Calculated properties

acetylacetone (enol) adsorbed on α-quartz SiO2(0001) with 9.7 F per nm², not dissociated, surface concentration 0.70E14 cm-2 by ωB97M-V//r²SCAN+rVV10 (remark: not checked against measurements) -> E_slab+ads − E_slab − E_ads,free -0.44 eV
wurtzite ZnO (P63mc), Sb on Zn's site, net spin 1 μB at charge +2 and 0 μB at charge +1 by HSE06 (remark: one charge is never the lowest (negative U); such values missed their lab check) -> Franck–Condon shift dFC in charge state +2, from the geometry of charge state +1 0.90 eV, Huang–Rhys factor on the q = +2 potential energy surface, starting from the q = +1 structure 48, 1D effective phonon energy ħΩ, charge +2, +2/+1 CCD 15 meV, Franck–Condon shift dFC in charge state +1, from the geometry of charge state +2 0.76 eV, Huang–Rhys factor on the q = +1 potential energy surface, starting from the q = +2 structure 30, 1D effective phonon energy ħΩ, charge +1, +2/+1 CCD 21 meV
ZrN (Fm-3m), under a constant hydrostatic tension of 2 GPa, in shear on (110) along [1-10], other stresses relaxed, stress and strain counted from the hydrostatic state by r²SCAN -> true shear stress at a shear strain of 1.4% 2.81 GPa, true shear stress at a shear strain of 3.5% 7.06 GPa, true shear stress at a shear strain of 7% 13.9 GPa, true shear stress at a shear strain of 10.5% 19.8 GPa
monoclinic hafnium oxide, Ir_{i}, charge 0, spin 1/2, about C1 symmetry, nucleus: Hf with 7 O at 2.11 to 2.25 Å and 1 Ir at 2.51 Å, 2.51 Å from the atom with the most spin by r²SCAN on HSE06 geometries (remark: hardly checked against measurements for such a metal; this charge is never the stable one; the isotropic part lacks core polarization) -> isotropic component of the ¹⁷⁷Hf hyperfine tensor -11.1 MHz, ¹⁷⁷Hf dipolar HFC A_dip (A∥ = A_iso + 2A_dip) -0.75 MHz
zircon-type hafnium silicate, H_{i}–B_{Si}, charge +1, spin 1/2, about C1 symmetry, nucleus: O with 1 Si at 1.63 Å and 2 Hf at 2.09 to 2.33 Å, 2.87 Å from the atom with the most spin by PBEsol on HSE06 geometries (remark: the sign means little, as η is near 1) -> ¹⁷O quadrupole coupling constant -2.44 MHz
amorphous Ga-Zn oxide (Ga:Zn = 1:2), Zn atom (with a share of the trapped electrons; neighbours O at 2.02, 2.12 and 2.18 Å; nearest metal Ga at 2.40 Å; 1.76 Å from the defect) at an O vacancy holding one H (charge -1; as H on metal; the missing O was bonded to 2 Ga and 1 Zn; nearest metals Zn at 1.8 Å, Ga at 1.9 Å, Ga at 2.1 Å, Zn at 2.7 Å and Ga at 3.4 Å) by LAK on r²SCAN geometries (remark: such values missed their lab check; a learned potential made the glass; metals trap two of the electrons, and in HSE06 such forms are almost never as stable as charge +1) -> zinc-67 quadrupolar coupling C_Q -24.4 MHz, electric field gradient asymmetry parameter 0.53
4-layer GaSe with stacking sequence AbbA-BccB-CbbC-AccA, anion positions in capital letters, lowest atomic plane first by rev-vdW-DF2 (remark: not checked against measurements) -> calculated bandgap 1.03 eV
interstitial O in the SiO2/Si(111) interface region, 0.9 Å into the Si from interface 1, bonded to 2 Si at charge 0 by HISS (remark: one site in one model; shallow levels aren't counted; the defect moves or rebonds away from this site) -> stable defect charge state q from VBM to CBM of Si 0.00 e
baddeleyite (zirconia), Y_{Zr}–Al_{Zr}, charge -1, spin 1/2, about C1 symmetry, nucleus: Zr with 7 O at 2.05 to 2.28 Å, 6.76 Å from the atom with the most spin by PBEsol on HSE06 geometries (remark: this charge is never the stable one; the isotropic part lacks core polarization) -> ⁹¹Zr anisotropic hyperfine coupling constant b (A∥ = a + 2b) -0.41 MHz
Ru(Me-amd)2(CO)2 adsorbed on Al-terminated RuAl(100) precovered with 14.9 Al per nm², 1.61 nm² cell, Me-amd: N,N'-dimethylacetamidinate by r²SCAN+rVV10//rev-vdW-DF2 (remark: the same calculation in rev-vdW-DF2 missed its lab check on clean surfaces; the surface itself rearranges; the layer is metastable) -> chemisorption or physisorption energy (negative if bound) -2.51 eV
amorphous InGaO_x (In/Ga = 1/2), O atom (bonded to 2 In and 1 Ga; 2.36 Å from the defect) at an O vacancy with one H 2.7 Å away (charge -1; as H on metal; the missing O was bonded to 1 In and 2 Ga; the metals nearest to the vacant site are Ga at 0.8 Å, In at 2.3 Å, Ga at 2.8 Å, Ga at 3.2 Å and Ga at 3.5 Å) by r²SCAN (remark: not checked against measurements; a learned potential made the glass; metals trap two of the electrons, and in HSE06 such forms are almost never as stable as charge +1; without the cell's charged background, about 0.2 eV higher per unit of positive charge; with the core hole its sign may differ) -> initial-state O 1s core-level shift (CLS) from the mean O binding energy in the defect-free film -0.58 eV, ΔEB(O 1s, initial state) with respect to the same site in the defect-free cell -0.27 eV
vitreous LaAlO3, reaction Al-O + H2O → Al-OH + H-O of one molecule with one Al-O bond, Al–O scission at a site chosen as representative, 1.75 Å bond, target Al bound to 4 O, leaving-group O shared by 2 Al and 2 La at 85°, 121° and 126° to the cleaved bond by transition-state theory on r²SCAN+rVV10 (remark: not checked against measurements; a learned potential made the glass; other bonds change too; may be several orders of magnitude too high; the search is unsure in glasses with a metal; no tunnelling or back reaction) -> log10 per-bond rate (s⁻¹, equilibrated with 1 bar of gas, 25 °C) -15.0
ZnO:V (P6₃mc) with [V] = 5.9×10²⁰ cm⁻³ (1.39% of Zn sites), neutral dopants in a periodic supercell, lattice constants fixed at the undoped r2SCAN values, 3m site symmetry by r²SCAN (remark: not checked against measurements) -> average bond length around V 1.916 Å, length of the shortest bond to vanadium 1.912 Å, longest bond length around V 1.930 Å, off-site displacement of the vanadium atom 0.04 Å, total magnetic moment per dopant 2.03 Bohr magnetons, mean NN distance dNN of the replaced atom (undoped host) 1.973 Å
monoclinic gallium oxide, Ti_{Ga}–C_{O}, charge +1, on the O site with 3 Ga at 1.84 to 1.94 Å and the Ga site with 6 O at 1.94 to 2.07 Å, atom: Ti with 5 O at 1.90 to 2.14 Å and 1 C at 2.04 Å, part of the defect by r²SCAN ΔSCF (remark: such values missed their lab check, which had only other elements) -> Ti 2p binding energy minus that of titanium substituting for gallium in charge state +1 -1.25 eV, initial-state Ti 2p binding-energy shift with respect to the Ti_Ga defect with charge +1 -1.09 eV, final-state contribution to the Ti 2p core-level shift relative to Ti on the Ga site in charge state +1 -0.16 eV
theta-alumina, v_{Al}, Al site surrounded by 4 O atoms averaging 1.77 Å away, m_tot(q = 0) = 3 μB, m_tot(q = -1) = 2 μB by HISS (remark: the spin is unsure; from an extrapolated curve; such barriers missed their lab check, and real ones can be far lower) -> classical h⁺ capture barrier (CCD curve crossing, q_initial = -1) 0.01 eV
Ti at the Σ17 (410)[001] symmetric tilt grain boundary in fcc Cu, 1.26 solute atoms per nm² by RPBE (remark: the same calculation in r2SCAN missed its lab check) -> E_seg at the most stable site (reference: most stable site in bulk Cu, negative = bound) -0.64 eV